[HSE06 on r2SCAN geometries] amorphous indium gallium oxide with an atomic In:Ga ratio of 1:5, Ga atom (bonded to 4 O; 2.68 Å from the defect) at interstitial H (charge -1; as a hydroxyl; nearest metals Ga at 2.4 Å, Ga at 2.6 Å, Ga at 2.7 Å, Ga at 2.7 Å and Ga at 2.8 Å) (remark: such values missed their lab check; a learned potential made the glass; metals trap two of the electrons, and in HSE06 such forms are almost never as stable as charge +1): gallium-71 quadrupolar coupling C_Q = 18.6 MHz